DFT results

DFT-PBEsol run on trigonal Nb3Mn5Co3Al (space group P3m1), neutral Mn vacancy (V_{Mn}) (next to 3 Co, 3 Mn and 6 Nb), 36 atoms/cell finished: DOS near EF (about ±0.4 eV) = 1.213 states/eV per atom, near-EF spin polarization = -1.64 %, net spin magnetization integrated over the cell = 2.781 μB, largest local spin magnetic moment μ_spin = 0.631 μB